{"formula": "B2Te5", "sg": "I4/m", "xc": "PET-MAD-S 1.6 (machine-learned potential)", "ΔE_f [eV/atom]": 0.16}
{"formula": "AlCu", "sg": "R-3m, No. 166", "measured": "AlCu (C2/m): formation enthalpy = -9.8 kcal/mol (298 K)", "xc": "GGA-PBE", "ΔE_f [eV/atom]": -0.12}
{"formula": "InAlS3", "sg": "Cm, No. 8", "xc": "PET-OMAD-S (machine-learned potential)", "remark": "doubtful: it includes the strain energy of another functional's geometry", "ΔE_f [eV/atom]": -0.78}
{"formula": "NbPtSe4", "sg": "P21/m, No. 11", "xc": "LDA", "ΔE_f [eV/atom]": -0.58}
{"formula": "TaCo2Ag", "sg": "Fm-3m, No. 225", "xc": "PET-OMat-S (machine-learned potential)", "ΔE_f [eV/atom]": 0.11}
{"formula": "Sc2BiO4Br", "sg": "P4/mmm", "xc": "GGA-PBEsol", "ΔE_f [eV/atom]": -2.47}
{"formula": "TaNb4CN4", "sg": "Amm2, No. 38", "xc": "PET-OMAD-S (machine-learned potential)", "ΔE_f [eV/atom]": -1.16}
{"formula": "LiAg2", "sg": "P-3m1, No. 164", "xc": "GGA-PBE", "ΔE_f [eV/atom]": -0.13}
{"formula": "Hg5S2Se2Te", "sg": "Imm2, No. 44", "xc": "GGA-PBEsol", "ΔE_f [eV/atom]": -0.17}
{"formula": "Ni2In-type Cu2In", "measured": "formation enthalpy = -24 kJ/mol (η)", "xc": "GGA-PBEsol", "remark": "doubtful: it includes the strain energy of another functional's geometry", "ΔE_f [eV/atom]": 0.06}
{"formula": "LiSrP", "sg": "P-62m, No. 189", "xc": "LDA", "ΔE_f [eV/atom]": -1.03}
{"formula": "AsVSe4", "sg": "P-6m2, No. 187", "xc": "LDA", "ΔE_f [eV/atom]": -0.27}
{"formula": "HfTiIr2Si4", "sg": "Pm, No. 6", "xc": "optB88-vdW", "remark": "doubtful: it includes the strain energy of another functional's geometry", "ΔE_f [eV/atom]": -0.41}
{"formula": "Sc6Se2Te7", "sg": "C2/m, No. 12", "xc": "rSCAN", "remark": "doubtful: it includes the strain energy of another functional's geometry", "ΔE_f [eV/atom]": -1.49}
{"formula": "Pb2ZrGeO6", "sg": "Amm2, No. 38", "xc": "LDA", "remark": "doubtful: it includes the strain energy of another functional's geometry", "ΔE_f [eV/atom]": -2.25}
{"formula": "MgGd2Co6Ni3", "sg": "R3m, No. 160", "xc": "PBE+U", "ΔE_f [eV/atom]": -0.17}